Calculated properties

r2SCAN meta-GGA gives MgZr₂Ir₅B₂ (space group P4/mbm) a ⟨V_Bader⟩(Mg) of 4.8 Å^3, a ⟨V_Bader⟩(Zr) of 12.0 Å^3, a ⟨V_Bader⟩(Ir) of 19.4 Å^3 and a ⟨V_Bader⟩(B) of 6.6 Å^3.